DFT results

[r²SCAN+rVV10] Cl-covered Ru(0001) at a coverage of 5.3 Cl atoms/nm², starting from the clean surface, 0.76 nm² cell (remark: from a provisional projection): ICOHP_avg,before of retained Ru–Ru back bonds for surface Ru that ends up bonded to 1 added Cl = -1.57 eV, back-bond strength as mean ICOHP after modification, intact Ru–Ru bonds of surface Ru bonded to 1 added Cl = -1.51 eV
[r²SCAN+rVV10] RuAl (110) surface, bare before adsorption, with 12.0 × 10¹⁴ O atoms/cm² adsorbed, 1.00 nm² cell (remark: a rebuilt layer, which a real surface needn't reach; from a provisional projection; r2SCAN+rVV10's magnetism here may be an artefact; this coverage is unstable against its neighbours, or a lower structure was missed): average Al-Ru back-bond ICOHP before surface modification (bonds that stay intact, surface Al that receives 1 added O) = -1.71 eV, mean ICOHP of the intact Al–Ru back bonds after modification, for surface Al bonded to 1 added O = -1.56 eV